Pca2_1 HfO₂ (011) slab in vacuum (8 cation layers), polar axis along c, under -3% biaxial strain, 1 OH⁻ adsorbed on the positive surface and 1 H⁺ on the negative surface per 35 Å² cell / r2SCAN+rVV10 (remark: not checked against measurements; it may have no barrier to the lower form; only metastable) / surface energy γ (mean of both faces, relative to the equally strained crystal and free H2O at 0 K): 1.4 J m⁻² / energy relative to the bulk monoclinic (P21/c) phase without strain and free H2O at 0 K: 516.1 meV per cation / ΔE per surface charge pair added by H₂O uptake, vs. the bare slab (negative if favorable): -4.661 eV / energy relative to the most stable structure found for this film: 7 meV per cation